Simulation summary

When a Ga atom (bonded to 4 O; 2.73 Å from the defect) at interstitial H (charge +1; as a hydroxyl; nearest metals In at 2.5 Å, In at 2.7 Å, In at 2.7 Å, Zn at 2.7 Å and Ga at 2.7 Å) in a-InGaZnO4 model prepared by cooling at 3 K/ps is calculated with DFT (r2SCAN) (remark: not checked against measurements; a learned potential made the glass; without the cell's charged background, about 0.2 eV higher per unit of positive charge; with the core hole its sign may differ), the initial-state ΔBE(Ga 1s) vs. the Ga mean in the defect-free film is 0.17 eV and the defect-induced initial-state shift in the Ga 1s binding energy of the same atom is 0.18 eV.